N on O's site next to N on O's site in monoclinic ZrO2 (P21/c) (charge +2, spin 1, on the O site with 3 Zr at a mean 2.09 Å and the O site with 3 Zr at a mean 2.09 Å, about C1 symmetry, nucleus: Zr with 6 O at 2.07 to 2.26 Å and 1 N at 2.28 Å, 2.28 Å from the atom with the most spin) was studied in DD-PBE0 on HSE06 geometries (remark: the ground state is unsure), where its quadrupole coupling eQVzz/h of ⁹¹Zr equals 26.8 MHz and its net spin on the atom (in its Voronoi cell) equals 0.037 electrons.